Calculated properties

formula; system; functional; remark; result
wurtzite ZnO(0001) capacitor with N-terminated MoN(0001) electrodes under short-circuit boundary conditions; 8 cation monolayers, NiAs-structured MoN epitaxially strained to the film, atomically sharp interfaces, single domain, layers counted from the interface P points away from; r²SCAN+rVV10; "not checked against measurements; an electrode reconstructed"; "local density of states at the Fermi energy in cation plane 1 0.25 per eV per cation; local density of states at the Fermi energy in cation plane 2 0.33 per eV per cation; local density of states at the Fermi energy in cation plane 3 0.11 per eV per cation; local density of states at the Fermi energy in cation plane 4 0.050 per eV per cation; local density of states at the Fermi energy in cation plane 5 0.026 per eV per cation; local density of states at the Fermi energy in cation plane 6 0.017 per eV per cation"
a shorted capacitor of polar (Pca21) Hf0.5Zr0.5O2 (001) between RuAl(110) electrodes; 8 cation planes thick, ordered alloy, CsCl-type RuAl strained to fit the film, abrupt single-domain model, polarization counted from cubic fluorite, with 1 O added for each outermost cation at its top interface, polarized toward the top interface, planes counted from the interface that the polarization points away from; r²SCAN+rVV10; not checked against measurements; "local density of states at the Fermi energy in cation plane 1 0.066 per eV per cation; local density of states at the Fermi energy in cation plane 2 0.0036 per eV per cation; local density of states at the Fermi energy in cation plane 3 0.00028 per eV per cation; local density of states at the Fermi energy in cation plane 4 2e-05 per eV per cation; local density of states at the Fermi energy in cation plane 5 1.5e-05 per eV per cation; local density of states at the Fermi energy in cation plane 6 0.00020 per eV per cation"
a shorted capacitor of wurtzite Ga0.67Sc0.33N (0001) between W(110) electrodes; 8 cation planes thick, ordered alloy with zigzag chains of the rarer cation, bcc W strained to fit the film, single domain, planes counted from the interface that the polarization points away from; r²SCAN+rVV10; "not checked against measurements; an interface reacted"; "local density of states at the Fermi energy in cation plane 1 0.059 per eV per cation; local density of states at the Fermi energy in cation plane 2 0.0046 per eV per cation; local density of states at the Fermi energy in cation plane 3 0.00069 per eV per cation; local density of states at the Fermi energy in cation plane 4 0.00012 per eV per cation; local density of states at the Fermi energy in cation plane 5 0.00021 per eV per cation; local density of states at the Fermi energy in cation plane 6 0.0019 per eV per cation"
wurtzite Al0.67Sc0.33N(0001) thin-film capacitor with its top and bottom Pt(111) electrodes shorted together; 8 cation planes thick, ordered alloy with zigzag chains of the rarer cation, fcc Pt strained to fit the film, abrupt single-domain model, polarized from bottom to top, with one added N atom in the layer of cation plane 2 from the bottom, one per 55 Å², neutral cell, planes counted from the interface that the polarization points away from; r²SCAN+rVV10; not checked against measurements; "local density of states at the Fermi energy in cation plane 1 0.045 per eV per cation; local density of states at the Fermi energy in cation plane 2 0.035 per eV per cation; local density of states at the Fermi energy in cation plane 3 0.016 per eV per cation; local density of states at the Fermi energy in cation plane 4 0.0013 per eV per cation; local density of states at the Fermi energy in cation plane 5 0.00078 per eV per cation; local density of states at the Fermi energy in cation plane 6 0.00090 per eV per cation"
orthorhombic (Pca2_1) HfO2(001) ferroelectric capacitor with Mo(110) electrodes at zero bias; 8 cation planes thick, bcc Mo strained to fit the film, abrupt single-domain model, polarization counted from cubic fluorite, with 1 O removed for each outermost cation at its top interface, polarized away from the top interface, planes counted from the interface that the polarization points away from; r²SCAN+rVV10; not checked against measurements; "local density of states at the Fermi energy in cation plane 1 0.28 per eV per cation; local density of states at the Fermi energy in cation plane 2 0.012 per eV per cation; local density of states at the Fermi energy in cation plane 3 0.0010 per eV per cation; local density of states at the Fermi energy in cation plane 4 7.6e-05 per eV per cation; local density of states at the Fermi energy in cation plane 5 5.1e-05 per eV per cation; local density of states at the Fermi energy in cation plane 6 0.00062 per eV per cation"
orthorhombic (Pca2_1) Hf0.5Zr0.5O2(001) ferroelectric capacitor with Mo(110) electrodes at zero bias; 8 cation planes thick, ordered alloy, bcc Mo strained to fit the film, abrupt single-domain model, polarization counted from cubic fluorite, with Al in place of the metal of the electrode's first plane at its top interface, polarized away from the top interface, planes counted from the interface that the polarization points away from; r²SCAN+rVV10; "not checked against measurements; an electrode reconstructed"; "local density of states at the Fermi energy in cation plane 1 0.082 per eV per cation; local density of states at the Fermi energy in cation plane 2 0.0044 per eV per cation; local density of states at the Fermi energy in cation plane 3 0.00033 per eV per cation; local density of states at the Fermi energy in cation plane 4 3.3e-05 per eV per cation; local density of states at the Fermi energy in cation plane 5 5.6e-05 per eV per cation; local density of states at the Fermi energy in cation plane 6 0.00070 per eV per cation"
tetragonal P42/nmc ZrO2 (100) film sandwiched between Ir(110) electrodes under short-circuit conditions; 8 cation planes thick, clamped to the polar phase's lattice, pseudocubic indices, fourfold axis in the plane along the polar phase's long axis, fcc Ir strained to fit the film, abrupt single-domain model, planes counted from an interface, mean of both sides; r²SCAN+rVV10; not checked against measurements; "local density of states at the Fermi energy in cation plane 1 0.0665 per eV per cation; local density of states at the Fermi energy in cation plane 2 0.00315 per eV per cation; local density of states at the Fermi energy in cation plane 3 0.000255 per eV per cation; local density of states at the Fermi energy in cation plane 4 2.1e-05 per eV per cation"
orthorhombic (Pca2_1) ZrO2(001) ferroelectric capacitor with W(110) electrodes at zero bias; 8 cation planes thick, bcc W strained to fit the film, abrupt single-domain model, polarization counted from cubic fluorite, with 1/2 O removed for each outermost cation at its top interface, polarized away from the top interface, planes counted from the interface that the polarization points away from; r²SCAN+rVV10; not checked against measurements; "local density of states at the Fermi energy in cation plane 1 0.18 per eV per cation; local density of states at the Fermi energy in cation plane 2 0.0080 per eV per cation; local density of states at the Fermi energy in cation plane 3 0.00057 per eV per cation; local density of states at the Fermi energy in cation plane 4 6.1e-05 per eV per cation; local density of states at the Fermi energy in cation plane 5 4.6e-05 per eV per cation; local density of states at the Fermi energy in cation plane 6 0.00051 per eV per cation"
metal-ferroelectric-metal stack of (001)-oriented P4mm BaTiO3 and Pt(001) electrodes at zero bias; 17-cation-layer film ending in BaO, fcc Pt coherently strained to the film, sharp interfaces, monodomain, Sr substituted for every outermost cation at the top interface, polarization directed away from the top interface, plane 1 at the interface the polarization points away from; r²SCAN+rVV10; not checked against measurements; "local density of states at the Fermi energy in cation plane 1 0.013 per eV per cation; local density of states at the Fermi energy in cation plane 2 0.028 per eV per cation; local density of states at the Fermi energy in cation plane 3 0.00034 per eV per cation; local density of states at the Fermi energy in cation plane 4 0.0018 per eV per cation; local density of states at the Fermi energy in cation plane 5 1.6e-05 per eV per cation; local density of states at the Fermi energy in cation plane 6 0.00013 per eV per cation"
ferroelectric o-phase (Pca21) Hf0.5Zr0.5O2 (001) layer between two grounded Ta-terminated TaN (111) contacts; 8 cation planes thick, ordered alloy, rock-salt TaN strained to fit the film, abrupt single-domain model, polarization counted from cubic fluorite, with 1/2 O removed for each outermost cation at its top interface, polarized away from the top interface, planes counted from the interface that the polarization points away from; r²SCAN+rVV10; "not checked against measurements; an electrode reconstructed"; "local density of states at the Fermi energy in cation plane 1 0.21 per eV per cation; local density of states at the Fermi energy in cation plane 2 0.0096 per eV per cation; local density of states at the Fermi energy in cation plane 3 0.00073 per eV per cation; local density of states at the Fermi energy in cation plane 4 6e-05 per eV per cation; local density of states at the Fermi energy in cation plane 5 5.5e-05 per eV per cation; local density of states at the Fermi energy in cation plane 6 0.00073 per eV per cation"
wurtzite Al0.67Sc0.33N(0001) thin-film capacitor with its top and bottom Mo(110) electrodes shorted together; 8 cation planes thick, ordered alloy with zigzag chains of the rarer cation, bcc Mo strained to fit the film, abrupt single-domain model, with Sc in place of all the outermost cations at its top interface, polarized away from the top interface, planes counted from the interface that the polarization points away from; r²SCAN+rVV10; not checked against measurements; "local density of states at the Fermi energy in cation plane 1 0.17 per eV per cation; local density of states at the Fermi energy in cation plane 2 0.036 per eV per cation; local density of states at the Fermi energy in cation plane 3 0.0045 per eV per cation; local density of states at the Fermi energy in cation plane 4 0.00079 per eV per cation; local density of states at the Fermi energy in cation plane 5 0.00041 per eV per cation; local density of states at the Fermi energy in cation plane 6 0.0014 per eV per cation"
a shorted capacitor of wurtzite ZnO (0001) between Ag(111) electrodes; 8 cation planes thick, fcc Ag strained to fit the film, abrupt single-domain model, planes counted from the interface that the polarization points away from; r²SCAN+rVV10; not checked against measurements; "local density of states at the Fermi energy in cation plane 1 0.0080 per eV per cation; local density of states at the Fermi energy in cation plane 2 0.00067 per eV per cation; local density of states at the Fermi energy in cation plane 3 4.3e-05 per eV per cation; local density of states at the Fermi energy in cation plane 4 7.5e-06 per eV per cation; local density of states at the Fermi energy in cation plane 5 3.1e-05 per eV per cation; local density of states at the Fermi energy in cation plane 6 0.00033 per eV per cation"